Calculated properties

## bare TiN(100) surface, Cl atom (bonded to Mo, and to Ti of the surface; one of 3 alike) of intact adsorbed MoOCl4, at a coverage of 0.86/nm²
r2SCAN ΔSCF on r2SCAN+rVV10 geometries results
remark: not checked against measurements; partly dissociated, with a bond stretched by over 18%; may be in another magnetic state
Cl 2p3/2 BE shift, initial-state part (adsorbate-free surface WF added, reference: Cl bonded to Mo in gas-phase MoOCl4): -2.34 eV

## bare RuAl(110) surface, Cl atom (bonded to Ta) of intact adsorbed TaCl5, at a coverage of 1.00/nm²
r2SCAN ΔSCF on r2SCAN+rVV10 geometries results
remark: not checked against measurements; at best metastable, as a reacted form is lower
initial-state part of the Cl 2p3/2 shift (relative to Cl bonded to Ta in gaseous TaCl5, a mean over 5 such atoms, after adding the adsorbate-free surface's work function): -1.62 eV

## clean (111) surface of iridium, Cl atom (in Cl3Mo; bonded to Mo) of the adsorbed product of the step MoCl4* → MoCl3* + Cl* (earlier: MoCl5 dissociates at its bond to Cl), at a coverage of 0.98/nm²
r2SCAN ΔSCF on r2SCAN+rVV10 geometries results
remark: not checked against measurements; the product may have lower forms
Cl 2p3/2 BE shift, initial-state part (adsorbate-free surface WF added, reference: Cl bonded to H in gas-phase HCl): -0.59 eV

## Si(111) surface with each outermost Si atom capped by one H atom, Cl atom (in ClOS; bonded to S) of reacted SOCl2 (split into ClOS (on Si) and Cl (on Si)), at a coverage of 0.87/nm²
r2SCAN ΔSCF on r2SCAN+rVV10 geometries results
remark: not checked against measurements; other products may be lower
Cl 2p3/2 BE shift, initial-state part (reference: Cl bonded to S in gas-phase SOCl2): -0.38 eV